DFT results

Calculations on monoclinic Mg3Pd7P4 (space group C2/m, No. 12) with r2SCAN meta-GGA yield a permittivity at 633 nm (ε1) of -1.2 and a permittivity at 633 nm (ε2) of 11. Calculations on trigonal CsSrDyBr6 (space group P-31c, No. 163) with r²SCAN+rVV10 yield an electron mass (in the ab plane) of 6.5 m_e and an electron mass (along c) of 13 m_e.